formula & symmetry & case & method & remark & net spin within the atom's Voronoi cell [electrons] \\
\hline
o-HfO2 & Pca2_1 & W_Hf defect, charge -2, spin 1, about C1 symmetry, nucleus: Hf with 7 O at 2.08 to 2.27 Å, 3.78 Å from the atom with the most spin & DD-PBE0 on HSE06 geometries & this charge is never the stable one; the electron may be partly the host's own & 0.006 \\